First-principles data

- MgO8Zn7 (No. 156): r2SCAN Frohlich constant for electrons 0.854, electron polaron binding energy E_p 62 meV, electron polaron effective mass 0.27 m₀, Fröhlich polaron coupling constant for holes 2.26, E_bind of the hole polaron 166 meV, hole polaron effective mass 3.2 m₀